Simulation summary

According to rev-vdW-DF2//r2SCAN+rVV10, the reaction [C5H7O2]* + MoOF4 → F* + [C5H7O2]MoOF3* at a full inhibitor layer of acetylacetone (enol) (bound by Hacac → C5H7O2* + ½ H2; 3.3 per nm²) on clean Mo(110) surface (1.54 nm² cell) (remark: not checked against measurements; from a constrained structure, not a true saddle; the adsorbed precursor is ionized, so this holds only at about one per cell) has a barrier height measured from the adsorbed state of 1.27 eV.
At the ωB97M-V/SMD//B3LYP-D4 with 12 explicit outer waters level, the aqueous equilibrium C6H6O7²⁻ ⇌ C6H5O7³⁻ + H⁺ (ligand, in any protonation state: citrate) (remark: the method's mean absolute error on like measurements is 1.1 log units) shows a pK_a at 25 °C of 6.2 and a standard free energy of reaction (ΔG°_r, 25 °C) of 35.1 kJ/mol.
According to PBEsol ΔSCF on r2SCAN+rVV10 geometries, a C atom (bonded to 2 H, C and Al; one of 3 alike) of gaseous triethylaluminium (AlEt3) (isolated molecule) (remark: its lab check passed, but lacked some of these elements) has a C 1s ionization potential (IP, relative to vacuum, aligned to one experimental line) of 289.48 eV and a XPS chemical shift of C 1s vs. C bonded to 4 H in CH4(g) of -1.36 eV.
At the PBEsol with a finer k-mesh on r2SCAN+rVV10 geometries level, a zero-bias junction of FE ZrO2(111) (Pca2_1) with N-terminated MoN(0001) on both sides (6 cation planes thick, NiAs-type MoN strained to fit the film, abrupt single-domain model, polarization counted from cubic fluorite) (remark: the same calculation in r2SCAN+rVV10 missed its lab check; an electrode reconstructed; includes any change in the interface's bonding) shows an electron barrier change ΔΦn upon polarization switching (away from the electrode minus toward it) of 0.26 eV.
According to CCSD(T)//PBE0-D3(BJ), the gas-phase reaction Pt(CO)3(NMe3) → Pt(CO)3 + NMe3 (remark: not checked against measurements) has a ΔH_diss(298 K) of the bond of 32.6 kJ/mol.
At the binary-encounter-Bethe (BEB) theory on Hartree-Fock orbitals with an ωB97M-V threshold level, gaseous AgCl(N2) (name: chloro(dinitrogen)silver) (remark: not checked against measurements; Hartree-Fock's electronic state may differ from DFT's) shows a maximum total electron ionization cross section σ_max of 11.0 Å² and an electron energy at the peak of the ionisation cross section of 80 eV.
According to optB88-vdW//rev-vdW-DF2, the formation of MoO2Cl* and HCl* from MoO2Cl2* and H* on the (001) facet of β-Mo2N terminated by both molybdenum and nitrogen (remark: the same calculation in rev-vdW-DF2 missed its lab check; probably too high; only an estimate, as no saddle converged) has a ΔE‡ from the separately adsorbed reactants of 2.42 eV.
According to HSE06, a Ta-for-Al substitution (Ta_Al) in alpha-Al2O3 in #167 has a Ta–O nearest-neighbour bond length for charge +2 of 1.90 Å, a Ta dopant offset from the lattice site at q = +2 of 0.04 Å, a Ta–O nearest-neighbour bond length for charge +1 of 1.91 Å, a Ta dopant offset from the lattice site at q = +1 of 0.07 Å, a Ta–O nearest-neighbour bond length for charge 0 of 2.01 Å and a Ta dopant offset from the lattice site at q = 0 of 0.06 Å.
At the ωB97X-D3(BJ) level, the gas-phase TS connecting the reactants HfCl4 and SiH(OSiH3)3 with the products HfHCl3 and SiCl(OSiH3)3 (singlet path; second reactant: a molecular model of a hydride; surface modeled: silica) (remark: another of the model's groups binds in the highest saddle, which may lie too low) shows an absolute value of the imaginary frequency of 74 cm^-1, a length of the additional Hf-Si bond between the two reactants of 2.83 Å, a MBO of the extra Hf–Si bond between the two reactants of 0.19, a length of the additional Hf-O bond between the two reactants of 2.26 Å, a MBO of the extra Hf–O bond between the two reactants of 0.36 and a Hirshfeld charge of the first reactant fragment of -0.04 e.
According to r2SCAN+rVV10, Ti(OiPr)4 adsorbed on bare rutile SnO2(110) (coverage 0.58 per nm², intact) has an E_def(surface) of 0.52 eV, a molecular deformation energy on adsorption of 0.84 eV, an interaction energy of adsorbate and substrate frozen in their adsorbed geometries of -4.78 eV and an Ec^nl contribution to E_ads of -1.13 eV.
At the HSE06 on r2SCAN geometries level, an O atom (bonded to 1 In and 2 Ga; 3.22 Å from the defect) at interstitial H (charge +1; as a hydroxyl; nearest metals Zn at 2.4 Å, In at 2.5 Å, Zn at 2.6 Å, Ga at 3.3 Å and Ga at 3.7 Å) in amorphous InGaZnO4 of low density (4.75 g/cm³) (remark: such values missed their lab check; a learned potential made the glass) shows a NQCC C_Q for ¹⁷O of -5.03 MHz.
At the r2SCAN level, an H atom (neighbours Zn at 1.67 Å (which has 3 O), In at 1.91 Å (5 O); nearest O at 2.54 and 2.81 Å) at interstitial H (charge -1; as H on metal; nearest metals Zn at 1.7 Å, In at 1.9 Å, Zn at 2.8 Å, Zn at 2.9 Å and Zn at 3.2 Å) in amorphous In-Ga-Zn oxide (In:Ga:Zn = 1:3:6) (remark: such values missed their lab check, which had only other elements; a learned potential made the glass; usually not the lowest form at this charge) shows a ²H QCC (C_Q) of 0.065 MHz and a quadrupolar asymmetry parameter ηQ of 0.22.
According to r2SCAN+rVV10, wz-AlN with Hf and compensating vacancies on 6.25% and 2.08% of the cation lattice sites, respectively ((0001) film at 0% biaxial strain, one quasi-random Al44Hf3N48 cell) (remark: not checked against measurements) has a clamped static relative permittivity perpendicular to the c axis of 8.25 and a static relative permittivity εr along c at constant strain of 10.02.
At the transition-state theory on ωB97M-V//r2SCAN+rVV10 level, the reaction N-H* + Ru(dmpd)2 → N-Ru(dmpd)* + Hdmpd (Ru(dmpd)2 = bis(2,4-dimethylpentadienyl)ruthenium) on non-crystalline Si3N4 with 4.3 surface NH2 and 4.3 surface NH per square nanometer (1.16 nm² cell, gas at 10 Pa) (remark: r2SCAN+rVV10 missed its lab check on sticking probabilities; its edge-sharing tetrahedra may be unusually reactive; one patch of a glass that a learned potential made; the slab has a lower form) shows an Arrhenius activation energy at 250 °C, relative to the adsorbed state of 1.49 eV, a log10 of the first-order rate constant for reaction of the adsorbed species, in s⁻¹, at 250 °C of -2.7, a log kb (base 10, backward reaction, s⁻¹) at 250 °C of 7.6 and a log10 of the reactive sticking probability at 250 °C of -11.7.
At the r2SCAN+rVV10 level, Ca-doped, O-deficient tetragonal HfO2 (P42/nmc) with Ca on 3.12% of cation sites and compensating vacancies on 1.56% of O sites (clamped to the polar phase's (111) plane at 0% biaxial strain, in its own lowest orientation, one quasi-random Hf31CaO63 cell) (remark: the tetragonal cell is distorted, and is tetragonal only on average) shows an average effective coordination number of Ca of 6.5, a mean bond length at Ca sites of 2.336 Å, an average effective coordination number of Hf of 6.6, a mean bond length at Hf sites of 2.132 Å, an average effective coordination number of O of 3.4 and a mean bond length at O sites of 2.136 Å.
According to HSE06 on r2SCAN geometries, an O atom (bonded to 1 In and 2 Ga; 2.82 Å from the defect) at interstitial H (charge -1; as a hydroxyl; nearest metals Ga at 2.4 Å, Ga at 2.5 Å, In at 2.7 Å, In at 2.7 Å and Ga at 2.7 Å) in amorphous InGaO_x (In/Ga = 1/1) (remark: such values missed their lab check; a learned potential made the glass; metals trap two of the electrons, and in HSE06 such forms are almost never as stable as charge +1; includes a lasting rearrangement of the glass) has a NQCC C_Q for ¹⁷O of 5.63 MHz.
At the HISS level, a •N=Si2 center near the interface of Si2N2O on Si(001) (4.7 Å into the amorphous Si2N2O from interface 2) (remark: one site in one model; one charge is only metastable; the same calculation in HSE06 missed its lab check) shows an ε(0/-1) − E_VBM, Si of -0.08 eV.
According to r2SCAN, grain boundary diffusion of S along the Σ5 (210)[001] symmetric tilt grain boundary in fcc Ag (remark: this method missed its lab check) has an Em^[1-20] (S interstitial/interstitialcy) of 0.36 eV.
At the ωB97M-V//ωB97X-D3(BJ) level, the gas-phase dissociation InMe2(nBu)⁺ → InMe(nBu) + CH3⁺ (remark: not checked against measurements) shows a ΔE_diss(0 K) of 5.00 eV.
At the HSE06-D3(BJ)//r2SCAN+rVV10 level, the etch step (*Ge)2(*GeH)GeH + HBr(g) → (*Ge)2(*GeH)GeBr + H2(g) (HBr replacing H) on Ge(100)-2×1 with the dangling bond of every dimer atom saturated by one H (1.28 nm² cell) (remark: its k-points omit Γ, so the gap may be too wide) shows a vacuum-referenced energy of the slab's lowest unoccupied state after reaction and desorption of any volatile product of -3.66 eV.
At the PBEsol with a finer k-mesh on r2SCAN+rVV10 geometries level, (0001)-oriented wurtzite Al0.75Y0.25N between shorted (111)-oriented copper electrodes (8 cation planes thick, ordered alloy with zigzag chains of the rarer cation, fcc Cu strained to fit the film, abrupt single-domain model) (remark: the same calculation in r2SCAN+rVV10 missed its lab check; includes any change in the interface's bonding) shows an electron barrier change ΔΦn upon polarization switching (away from the electrode minus toward it) of -0.09 eV.
At the HSE06-D3(BJ)//r2SCAN+rVV10 level, the reaction O-H* + HfCp(NMe2)3 → O-Hf(C5H5)(NMe2)2* + HNMe2 (HfCp(NMe2)3 = (cyclopentadienyl)tris(dimethylamido)hafnium) at a full inhibitor layer of bis(dimethylamino)dimethylsilane (bound by SiMe2(NMe2)2 + H* → SiC4H12N* + C2H7N; 1.7 per nm²), less one molecule per cell, on a-HfO2 (6.7 OH/nm²) (1.19 nm² cell) (remark: not checked against measurements; from a constrained structure, not a true saddle; one patch of a glass that a learned potential made) shows an apparent barrier (transition state vs. separated reactants) of -1.07 eV, a barrier height measured from the adsorbed state of 0.62 eV and a shift of the transition-state energy by the inhibitor, inhibited less uninhibited surface, each at its best site of 0.67 eV.
According to transition-state theory on r2SCAN+rVV10 with PBEsol's prefactor, one adsorbed Rh atom at an A-type step (square microfacet) of Rh(111) with an alternating Rh–Ag step edge (remark: this method missed its lab check on barriers; the adatom is metastable, as it's lower once it enters or rearranges the surface; the slab's magnetism may be an artefact; the added element's arrangement is assumed) has a k_edge per path for hopping along the step foot (T = 25 °C) of 7.6 s⁻¹, a k_edge per path for hopping along the step foot (T = 100 °C) of 1700 s⁻¹, a k_edge per path for hopping along the step foot (T = 250 °C) of 810000 s⁻¹ and a k_edge per path for hopping along the step foot (T = 400 °C) of 2.5e+07 s⁻¹.
According to rev-vdW-DF2, the reaction Ti(CH3CH(CH3)O)3(CH3C(CH3)O)* → Ti(CH3CH(CH3)O)3* + CH3C(CH3)O* on Al-terminated Al3Ti(110) (remark: this method puts whole depositions too far uphill) has a reaction energy with each species adsorbed separately of 0.56 eV.
At the rev-vdW-DF2 level, the reaction CoCl* → Co* + Cl* on Si-terminated CoSi2(111) precovered with 16.1 Si per nm² (1.12 nm² cell) (remark: this method puts whole depositions too far uphill) shows a reaction energy with each species adsorbed separately of 0.02 eV.
According to optB88-vdW//rev-vdW-DF2, AlCp adsorbed on Al/Rh-terminated RhAl(110) (remark: the same calculation in rev-vdW-DF2 missed its lab check) has a formation energy (against AlCp(g)) of -3.04 eV and a formation energy (reference species: Al(s), CH4(g), H2(g)) of 3.54 eV.
At the RPBE level, a P-for-Ni substitution (P_Ni) in NiSi in #62 (remark: not checked against measurements) shows a defect formation energy relative to the lowest-energy P site at the Ni-rich limit where a native defect becomes spontaneous of 3.71 eV, a defect formation energy relative to the lowest-energy P site at the Si-rich limit where a native defect becomes spontaneous of 0.00 eV and an E_f − E_f,min for P sites at mid-range chemical potentials of 1.84 eV.
At the r2SCAN+rVV10 level, a polar o-phase (Pca21) Hf0.5Zr0.5O2 (001) film with 6 layers of metal ions and vacuum on both sides (polar axis c, Hf and Zr in alternate planes, 1×2 cell, with 2 × (OH⁻ added on the positive face and H⁺ added on the negative face), doped with 2 N for O and 1 O vacancy per 53 Å² cell, dopants in the outermost cation layer at the polarization's negative face) (remark: not checked against measurements; includes a lasting rearrangement of the host) shows a mean number of cations bound to N of 4, a mean distance from N to its bonded neighbours of 2.180 Å, a mean N Bader charge of -1.73 e, a mean number of cations bound to NH2 of 2, a mean bond length of NH2 of 2.33 Å and a mean Bader charge of NH2 of -0.62 e.
According to rev-vdW-DF2, SiHN(C(CH3)(NCH3))(CH3) adsorbed on Si-terminated IrSi(011) (axes b < a < c) (remark: this method missed its lab check) has a ΔEf [CH4(g)/NH3(g)/SiH4(g)/H2(g) reference] of 1.07 eV.
According to r2SCAN, interstitial Al in Al5Mo in R-3c (remark: not checked against measurements; a lower path may exist) has a migration volume along c of 3.5 Å^3, a harmonic TST attempt frequency (Vineyard) for hops along c of 1.7 THz and a modulus of the saddle-point imaginary phonon frequency for c-axis migration of 2.2 THz.
According to RPBE-D3//r2SCAN+rVV10, TiCl4 adsorbed on AlN(0001), with NH2 on three in four of the top Al atoms and NH3 on the rest (coverage 1.00 per nm², intact) (remark: not checked against measurements; the slab has an unscreened polarization field) has an Ead (negative values indicate attraction to the surface) of -0.47 eV.
At the ωB97M-V/SMD//B3LYP-D4 with no outer waters and a literature proton hydration energy level, [Ru(C3H4N2)(H2O)5]3+ = [Ru(C3H4N2)(OH)(H2O)4]2+ + H+ (aqueous) (ligand, in any protonation state: imidazole) (remark: this method missed its lab check; the method's mean absolute error on like measurements is 4.1 log units) shows a pK_a at 25 °C of -6.6 and a standard free energy of reaction (ΔG°_r, 25 °C) of -37.6 kJ/mol.